DFT results

When the Au1 Ca1 Te3 Y1(10-1) surface (P2<sub>1</sub>/m, No. 11) (Ca termination above Te) is calculated with r2SCAN+rVV10, the direction-averaged surface stress (tensile positive) is -0.5 N/m. When a vacancy on the Cd sublattice in zinc-blende CdTe is calculated with hybrid DFT (HSE06), the ε(2−/0) − E<sub>v</sub> is 0.54 eV and the E<sub>c</sub> − ε(2−/0) is 0.97 eV. When the Ca1 Ge1 Zn1(0001) surface (P6<sub>3</sub>/mmc, No. 194) (half a plane of Ca termination above ZnGe) is calculated with DFT (r2SCAN), the Δz of surface Ca (positive away from the slab center) is -0.42 Å. When the (101) surface of NdCoGe3 (I4mm) (ending in half a plane of Nd over Ge) is calculated with DFT (r2SCAN), the average surface energy of the two slab faces is 1.18 J m⁻² and the average of the principal surface stresses (mean of both faces, tension positive) is 1.8 N/m. When a Ca self-interstitial in Ca1 O3 Sr2 (P-3m1, No. 164) (at the chemical potential limit most favorable to the defect) is calculated with r2SCAN with HSE06 band edges (remark: further charges may be stable), the energy of formation for net charge +2 with the electron chemical potential at the VBM is -2.60 eV. When a disordered solid solution of ScV<sub>x</sub>As<sub>1−x</sub>O<sub>4</sub> (x = 0.25) (I4<sub>1</sub>/amd, No. 141) is calculated with DFT (r2SCAN), the avg. NN spacing (V–O) is 1.70 Å and the avg. NN spacing (As–O) is 1.68 Å. We ran r2SCAN with HSE06 band edges on N on the S site in zinc-blende MgS (at the chemical potential limit most favorable to the defect) (remark: further charges may be stable) and found that its defect formation energy at mid-gap is 1.70 eV. We ran hybrid DFT (HSE06) on a S self-interstitial in Ga4 S7 Sn1 (Pc, No. 7) and found that its ε(0/2+) − E<sub>v</sub> is 1.08 eV, its E<sub>c</sub> − ε(0/2+) is 2.16 eV, its ε(2−/0) − E<sub>v</sub> is 2.27 eV and its E<sub>c</sub> − ε(2−/0) is 0.97 eV.